Calculated properties

Task: estimate the GGA-PBEsol result for Pd2Pt2Te7S in Pm (intermediate pair configuration).
Answer: shortest distance between the two S atoms 3.987 Å